Calculated properties

an extra Cr atom in hydrogenated amorphous silicon nitride (SiN:H) with 20% H, charge +3, mean over cells' lowest sites by r2SCAN meta-GGA (remark: this method missed its lab check; the glass is a bond-switching model; the guest binds to a flaw of the glass in some cells) => shortest interatomic distance from Cr 1.84 Å